compound & space group & system & method & remark & result \\
\hline
dimolybdenum carbide & Pbcn, No. 60 & Al replacing C (AlC) & r2SCAN meta-GGA & not checked against measurements & solution energy (against bulk Al and diamond) 4.83 eV \\
rhodium silicide & Pnma, No. 62 & B bound to the Rh vacancy, B coordination: 3 Si + 2 Rh, vacancy E$_f$ included, reference states: α-B (rhombohedral) and pure Rh & r2SCAN meta-GGA & not checked against measurements & solution energy (without zero-point energy) 3.79 eV \\
amorphous SiOCN (hydrogen content 11 at.%, cell composition Si$_{40}$O$_{40}$N$_{18}$C$_{10}$H$_{14}$) & - & one Xe atom, min.-energy site, 1 cell, d(center–nearest atom) = 2.91 Å in pristine glass, min. contact d(Xe···H) = 2.91 Å & r2SCAN+rVV10 & not checked against measurements; the glass is a bond-switching model & solution energy (from the free gas, negative if bound) -0.40 eV; zero-point correction to the solution energy 0.01 eV \\
iridium & Fm$\bar{3}$m, No. 225 & Ru at a substitutional site (RuIr) & PBEsol on r2SCAN geometries & not checked against measurements & solution energy (against bulk Ru) -0.20 eV \\
one excess La atom in hydrogenated a-Si with 10% H & - & net charge +2, Fermi energy at midgap, cell average over ground-state sites & r2SCAN+rVV10 on r2SCAN geometries & not checked against measurements; a learned potential made the glass; charge or spin leaves the guest in some cells; the glass settled further in some cells & solution energy (against bulk La) -1.50 eV; solution energy (against a free La atom) -5.72 eV \\
hafnium nitride & Fm$\bar{3}$m, No. 225 & Al replacing Hf (AlHf), rich limits from the elemental reference phases or the onset of spontaneous vacancy formation, neglecting secondary compound phases & RPBE on r2SCAN geometries & not checked against measurements & solution energy (Hf-rich, Al from bulk Al) 1.62 eV; solution energy (N-rich, Al from bulk Al) 0.85 eV \\
rhodium interstitial in amorphous Ir$_{45}$Ta$_{55}$ & - & relaxed from the largest voids, site-averaged & PBEsol on r2SCAN geometries & not checked against measurements; a learned potential made the glass & solution energy (against bulk Rh) -0.52 eV; solution energy at the easiest hop's saddle (against bulk Rh) 0.94 eV \\
an extra Ag atom in amorphous Ta2N & - & relaxed from the largest voids, mean over sites & RPBE on r2SCAN geometries & not checked against measurements; a learned potential made the glass & solution energy (against bulk Ag) 1.18 eV \\
cobalt disilicide & Fm$\bar{3}$m, No. 225 & Mn replacing Co (MnCo), rich limits from the elemental reference phases or the onset of spontaneous vacancy formation, neglecting secondary compound phases & optB86b-vdW on r2SCAN geometries & not checked against measurements & solution energy (Co-rich, Mn from bulk Mn) 1.38 eV; solution energy (Si-rich, Mn from bulk Mn) 0.04 eV \\
ruthenium interstitial in amorphous TiSi & - & relaxed from the largest voids, site-averaged & r2SCAN meta-GGA & not checked against measurements; a learned potential made the glass & solution energy (against bulk Ru) -1.14 eV \\
titanium nitride & Fm$\bar{3}$m, No. 225 & Co replacing Ti (CoTi), rich limits from the elemental reference phases or the onset of spontaneous vacancy formation, neglecting secondary compound phases & PBEsol on r2SCAN geometries & not checked against measurements & solution energy (Ti-rich, Co from bulk Co) 3.32 eV; solution energy (N-rich, Co from bulk Co) 0.79 eV \\
a-Si:H (10% H, H$_{12}$Si$_{108}$ cell) & - & one N2 molecule, min.-energy site, 1 cell, d(center–nearest atom) = 2.48 Å in pristine glass, min. contact d(N···H) = 2.52 Å & rev-vdW-DF2 on r2SCAN+rVV10 geometries & not checked against measurements; a learned potential made the glass; for the intact gas, which may also react with the glass & solution energy (from the free gas, negative if bound) -0.15 eV \\
niobium nitride & P$\bar{6}$m2, No. 187 & W replacing Nb (WNb) & RPBE on r2SCAN geometries & not checked against measurements & solution energy (against bulk W and bulk Nb) 1.39 eV \\
rhodium interstitial in amorphous HfSiO$_4$ & - & net charge +2, Fermi energy at midgap, cell average over ground-state sites & PBEsol on r2SCAN geometries & not checked against measurements; a learned potential made the glass & solution energy (against bulk Rh) 3.44 eV; solution energy (against a free Rh atom) -3.24 eV \\
Rh-atom interstitial in amorphous SiCN:H film material with hydrogen concentration of 39 at.% & - & total cell charge 0, mean over cells of the lowest-energy site & PBEsol on r2SCAN geometries & not checked against measurements; the glass is a bond-switching model & solution energy (against bulk Rh) 1.97 eV; solution energy (against a free Rh atom) -4.71 eV \\
a-Al$_2$SiO$_5$ & - & one Ar atom, min.-energy site, 1 cell, d(center–nearest atom) = 2.46 Å in pristine glass, min. contact d(Ar···O) = 2.73 Å & rev-vdW-DF2 on r2SCAN+rVV10 geometries & not checked against measurements; a learned potential made the glass & solution energy (from the free gas, negative if bound) 0.40 eV \\
amorphous La2O3 & - & one H2O molecule, at one cell's lowest site, centred 2.45 Å from the nearest atom of the undisturbed glass, closest contact H to O 1.51 Å & PBE0-D3(BJ) on r2SCAN+rVV10 geometries & not checked against measurements; a learned potential made the glass; bonds of the glass change; for the intact gas, which may also react with the glass; the energy may include a settling of the glass & solution energy (from the free gas, negative if bound) -0.91 eV \\
vanadium carbide & Fm$\bar{3}$m, No. 225 & H bound to the V vacancy, 5-fold V-coordinated H, matrix C moved away from the lattice positions, vacancy E$_f$ included, relative to H in H$_2$(g) and removed V in its elemental phase & PBEsol on rescaled r2SCAN geometries & not checked against measurements; run without spin, though r2SCAN would give the crystal moments & solution energy (without zero-point energy) 3.65 eV; solution energy (with zero-point energy from r2SCAN) 3.67 eV \\
an extra Cu atom in amorphous Y2O3 & - & charge +2, Fermi level at mid-gap, mean over cells' lowest sites & PBEsol on r2SCAN geometries & not checked against measurements; a learned potential made the glass; the glass settled further in some cells & solution energy (against bulk Cu) 1.21 eV; solution energy (against a free Cu atom) -2.87 eV \\
molybdenum & Im$\bar{3}$m, No. 229 & Na at a substitutional site (NaMo) & PBEsol on r2SCAN geometries & not checked against measurements & solution energy (against bulk Na) 3.24 eV \\
indium interstitial in amorphous Ta$_2$O$_5$ & - & net charge +2, Fermi energy at midgap, cell average over ground-state sites & r2SCAN+rVV10 on r2SCAN geometries & not checked against measurements; a learned potential made the glass & solution energy (against bulk In) -0.82 eV; solution energy (against a free In atom) -3.47 eV \\
trinickel silicide & Pm$\bar{3}$m, No. 221 & N bound to the Ni vacancy, N adjacent to 5 Ni, relative to the vacancy-free host and N$_2$ gas, pure Ni as reservoir for the removed Ni & RPBE on rescaled r2SCAN geometries & not checked against measurements & solution energy (without zero-point energy) 2.87 eV; solution energy (with zero-point energy from r2SCAN) 2.92 eV \\
titanium trialuminide & I4/mmm, No. 139 & interstitial O (O$_\text{i}$), minimum-energy position, for H$_2$O decomposing to dissolved O and free H$_2$ & RPBE on rescaled r2SCAN geometries & not checked against measurements & solution energy (without zero-point energy) 0.63 eV; solution energy (with zero-point energy from r2SCAN) 0.40 eV \\
nickel monosilicide & Pnma, No. 62 & Ti replacing Ni (TiNi) & optB86b-vdW on r2SCAN geometries & not checked against measurements & solution energy (against bulk Ti and bulk Ni) 1.24 eV \\